Simulation summary

Formula	Symmetry	System	Functional	Remark	Result
reduced-density amorphous InGaZnO4 (ρ = 5.53 g cm⁻³)	-	O atom (bonded to 1 In, 1 Ga and 2 Zn; 2.71 Å from the defect) at an O vacancy holding one H (charge +1; as H on metal; the missing O was bonded to 1 Ga and 3 Zn; nearest metals Ga at 1.9 Å, Zn at 2.1 Å, Zn at 2.7 Å, Zn at 3.3 Å and Zn at 3.4 Å)	LAK on r2SCAN geometries	such values missed their lab check; a learned potential made the glass	¹⁷O quadrupole coupling C_Q (eQV_zz/h) 2.65 MHz
tetragonal (P42/nmc) HfO2 with Al on 6.25% of the cation sites and Nb on 6.25% of the cation sites	-	clamped to the polar phase's (001) plane at +2% biaxial strain, in its own lowest orientation, one quasi-random Hf28Al2Nb2O64 cell	r2SCAN+rVV10	not checked against measurements; the tetragonal cell is distorted, and is tetragonal only on average	mean optical dielectric constant 4.64
Hf(OEt)4 adsorbed on α-cristobalite SiO2(101) with 2.4 OSiMe3 and 2.4 OH per nm²	-	intact molecule, surface coverage 0.61 nm^-2	r2SCAN+rVV10	one of several forms of this termination	substrate deformation energy E_def,sub 0.29 eV; ΔE_def of the adsorbate 0.10 eV; adsorbate-surface interaction energy E_int at the adsorbed geometry -1.45 eV; nonlocal correlation contribution to the adsorption energy (dispersion) -0.83 eV
LaF3 (0001)	-	reaction La(NMe3)* + 3 F* → La vacancy + LaF3(NMe3)(g) at a top La atom (originally bonded to 9 F), surface unit cell of 1.33 nm²	HSE06-D3(BJ)//r2SCAN+rVV10	not checked against measurements	desorption energy (E_des) of the etch product 5.78 eV
MgO	Fm-3m	Pt on Mg's site, charge +2, no free-carrier scattering, 1e20 defects/cm³	PBEsol (partly with r2SCAN force constants) + T-matrix and Boltzmann transport	the same calculation in r2SCAN missed its lab check on dopants that give free carriers; the defect's scattering is probably a little low	lattice thermal conductivity (LTC) at T = 200 K 46.7 W/(m K); lattice thermal conductivity (LTC) at T = 400 K 28.2 W/(m K); lattice thermal conductivity (LTC) at T = 600 K 19.3 W/(m K)
GaN	-	Br(N) defect, q = +2	r2SCAN + T-matrix	not checked against measurements; the defect's scattering is probably a little low; a weak resonance can come from the cell's size	resonance frequency for phonon scattering 2.8 THz
the gas-phase dissociative ionization e⁻ + As(O)H → AsH⁺ + O + 2 e⁻	-	-	PBE0-D3(BJ)//ωB97X-D3(BJ)	not checked against measurements	thermochemical threshold at 0 K 14.04 eV
clean (111) surface of platinum	-	bis(ethylbenzene)molybdenum adsorbed, 1.07 nm² surface unit cell	RPBE//r2SCAN+rVV10	not checked against measurements; a structure isn't fully relaxed; crowded by its periodic images; its electronic state is in doubt; the adsorbed molecule has a nearly broken bond	molecular adsorption energy (negative if bound) 0.65 eV
surface reaction CH3NH2_ads → CH2NH2_ads + H_ads on NiAl(110), Al/Ni termination	-	-	harmonic transition-state theory on rev-vdW-DF2	this method missed its lab check on barriers	base-10 logarithm of the forward reaction rate constant in s⁻¹ at 200 °C -1.2; base-10 logarithm of the forward reaction rate constant in s⁻¹ at 300 °C 1.1; base-10 logarithm of the forward reaction rate constant in s⁻¹ at 400 °C 2.8; log10 kb (s⁻¹ per site, unit coverages) at 300 °C 6.0; log10 of the reaction probability per gas-surface collision at 300 °C -6.6
NiCp2 adsorbed on bare TiN(100)	-	coverage 0.86 per nm², intact	vdW-DF2	the same calculation in r2SCAN+rVV10 missed its lab check; at best metastable, as a reacted form is lower in r2SCAN+rVV10	ΔE_ads (negative means binding) -0.70 eV
corundum (Al2O3)	-	O(i)-C(Al) complex, charge +2, spin 1/2, about C1 symmetry, nucleus: O with 1 O at 1.40 Å and 3 Al at 1.93 to 2.09 Å, 3.22 Å from the atom with the most spin	HSE06	-	isotropic ¹⁷O hyperfine constant A_iso -3.96 MHz; oxygen-17 anisotropic hyperfine constant b, defined by A∥ = a + 2b -7.09 MHz; CQ(¹⁷O) -18.3 MHz; electric field gradient asymmetry parameter 0.24; net spin within the atom's Voronoi cell 0.026 electrons; s-orbital spin population in the atom's PAW sphere 0.001 electrons
m-ZrO2(-111) hydroxylated with 4.5 bridging OH nm⁻²	-	reaction O-H* + Hf(NMe2)4 → O-Hf(NMe2)3* + HNMe2 (Hf(NMe2)4 = tetrakis(dimethylamido)hafnium) at a full inhibitor layer of ethanol (bound by EtOH + OH* → C2H5O* + H2O; 4.5 per nm²), less one molecule per cell,, 1.33 nm² surface unit cell	r2SCAN+rVV10	-	d(H–N) of the reacting pair at the TS 1.52 Å; d(Hf–O) of the reacting pair at the TS 2.14 Å; d(O–H) of the reacting pair at the TS 1.08 Å; d(Hf–N) of the reacting pair at the TS 2.26 Å
gallium zinc oxide (amorphous, 5 Ga per 1 Zn)	-	Zn atom (neighbours O at 1.88, 1.89 and 2.03 Å; nearest metal Ga at 3.02 Å; 3.93 Å from the defect) at an O vacancy (charge +1; the missing O was bonded to 3 Ga; nearest metals Ga at 1.6 Å, Ga at 1.7 Å, Ga at 2.6 Å, Ga at 3.3 Å and Ga at 3.4 Å)	HSE06 on r2SCAN geometries	not checked against measurements; a learned potential made the glass; the structure isn't a minimum in HSE06; the isotropic part lacks core polarization; this form is never the stable one in HSE06	isotropic ⁶⁷Zn hyperfine coupling constant -4.4 MHz; principal ⁶⁷Zn hyperfine coupling constant of smallest magnitude -3.9 MHz; intermediate-magnitude principal value of the ⁶⁷Zn hyperfine tensor -4.4 MHz; principal ⁶⁷Zn HFCC (largest in magnitude) -5.0 MHz
β-Si3N4	P6_3/m	C(Si)-C(N) complex, charge +1, on the N site with 3 Si at 1.73 Å, atom: C with 3 N at 1.50 to 1.55 Å and 1 C at 1.68 Å, part of the defect	HSE06 ΔSCF on r2SCAN geometries	such values missed their lab check	C 1s XPS chemical shift vs. C on the Si site (q = 0) -0.20 eV
interstitial O at the metastable form of the coincidence interface of Al-terminated θ-CuAl2(001) with Ta-terminated WC-type TaN(0001)	-	preferred site, area per solute 1.08 nm², surface cell ratio 3:15, relative rotation 15°, residual TaN strain 0.1% / -3.7%	r²SCAN	an idealized interface, with no sites tried inside the TaN; the clean interface may be only metastable	nearest Al neighbour distance from the O solute 1.80 Å; Voronoi cell volume of the O solute 12.9 Å³
indium gallium oxide (amorphous, 1 In per 5 Ga)	-	Ga atom (with a share of the trapped electrons; neighbours O at 1.88, 1.92 and 2.02 Å; nearest metal Ga at 2.48 Å; 2.39 Å from the defect) at interstitial H (charge -1; as a hydroxyl; nearest metals Ga at 2.4 Å, Ga at 2.4 Å, In at 2.5 Å, In at 2.6 Å and Ga at 3.0 Å)	LAK ΔSCF on r2SCAN geometries	not checked against measurements; a learned potential made the glass; metals trap two of the electrons, and in HSE06 such forms are almost never as stable as charge +1; without the cell's charged background, about 0.2 eV higher per unit of positive charge	core-electron binding energy shift ΔCEBE of Ga 2p from the Ga mean in the defect-free film -0.55 eV